Computed values

YMg3N3 (yttrium magnesium nitride) (space group R3m) by r2SCAN meta-GGA -> volume 13.2 Å³ per atom
MnFe6In4AlO18 (space group Pnnm) by r2SCAN+U+rVV10 -> energy of formation -1.90 eV per atom
zinc-blende GeSi by AFQMC on cohesion (with the RPA's size correction) -> cohesive energy by AFQMC 4.38 eV per atom, share of the cohesive energy that comes from correlation 42 %
WSbO5 (space group I-4m2) by r2SCAN+rVV10 -> energy of formation -1.79 eV per atom
Y2WN4 (yttrium tungsten nitride) (space group Pnma) by r2SCAN meta-GGA -> density 7.08 g/cm³, cohesive energy 6.49 eV/atom
FePtInO5 (space group R3m) by r2SCAN+U -> density 7.80 g/cm³, energy above competing phases 211 meV/atom
YMo4N5 (yttrium molybdenum nitride) (space group Pmc21) by r2SCAN meta-GGA -> theoretical band gap 0.00 eV
LiGaGeSiN4(210) slab (space group Pc) by r2SCAN meta-GGA -> surface energy 2.21 J/m²
Bi2Ni2O5 (bismuth nickel oxide) (space group P21/c) by r2SCAN+U+rVV10 -> density 8.56 g/cm³, energy above competing phases 96 meV/atom
Ga2TaO5 (gallium tantalum oxide) (space group I4/m) by r2SCAN meta-GGA -> energy of formation -2.32 eV per atom
LiZnScN2 (lithium zinc scandium nitride) (space group P3m1) by a learned potential, quasi-harmonic to first order, on a structure that the potential relaxed and DFT didn't -> mean linear thermal expansion at 300 K by a learned potential 10.0 10⁻⁶/K, mean linear thermal expansion from 300 to 1000 K by a learned potential 12.0 10⁻⁶/K, mean Grüneisen parameter at 300 K by a learned potential 1.58, thermal pressure coefficient at 300 K by a learned potential 4.74 MPa/K, thermal expansion along a at 300 K by a learned potential 10.1 10⁻⁶/K, thermal expansion along b at 300 K by a learned potential 10.1 10⁻⁶/K
Mn7SiO16 (space group Immm) by r2SCAN+U (remark: the magnetic order is undecided) -> largest atomic moment 2.52 μB, magnetisation 0.16 T, lead of parallel spins over the best other order -28 meV per magnetic atom
monoclinic tridymite (SiO2) (space group Cc) by PBE0 -> energy of formation -2.93 eV per atom [experiment: SiO2 (alpha quartz, P3121): formation enthalpy -910.94 kJ/mol]
Mg3Mn2O5 (space group I4/mmm) by r2SCAN+U -> shear modulus 97 GPa, Young's modulus 243 GPa
Sr5GeSb2 (space group Pnma) by HSE06 hybrid DFT -> theoretical least direct gap 0.86 eV
ruthenium tetroxide (RuO4) (space group I-43m) by r2SCAN+rVV10 -> density 3.34 g/cm³, cohesive energy 4.28 eV/atom [experiment: RuO4 (monoclinic, C2/c): density 3.29 g/cm³ (relative density)]
germanium (Ge) (space group I-42d) by r2SCAN meta-GGA -> density 5.81 g/cm³, energy above competing phases 240 meV/atom, cohesive energy 3.64 eV/atom [experiment: Ge (Fd-3m): cohesive energy 372 kJ/mol, or 3.86 eV per atom (0 K); Ge (diamond cubic, Fd-3m): density 5.36 g/cm³]
LiCa2Mn2Si5O14(OH) (space group P-1) by r2SCAN+U -> bulk modulus 101 GPa
Mg3MnO4 (magnesium manganese oxide) (space group R-3m) by HSE06 hybrid DFT -> energy of formation -2.56 eV per atom
Ba3NiTe4 (barium nickel telluride) (space group P-6m2) by r2SCAN meta-GGA -> density 4.39 g/cm³, energy above competing phases 245 meV/atom, cohesive energy 3.88 eV/atom
intermetallic Hf6Nb2Mn11 (space group P-6m2) by r2SCAN meta-GGA -> bulk modulus 93 GPa
BiZn2Mn2GaTe4 (space group Imm2) by r2SCAN+rVV10 -> gain of a spin spiral over the lowest collinear order 6.8 meV per magnetic atom, twist of the spin spiral 278 ° per nm, period of the spin spiral 13 Å, angle from collinear of the spiral's nearest spins that turn 58 °
magnesium fluoride (MgF2) (space group Pn-3m) by r2SCAN meta-GGA -> density 2.57 g/cm³, energy above competing phases 237 meV/atom, cohesive energy 4.75 eV/atom [experiment: MgF2 (P42/mnm): cohesive energy 5.08 eV per atom; MgF2 (sellaite, P42/mnm): density 3.15 g/cm³ (given as specific gravity)]
molybdenum pentoxide (Mo2O5) (space group Cccm) by r2SCAN+U, by a search for non-collinear orders -> net moment with spins free to turn 0.00 μB per formula unit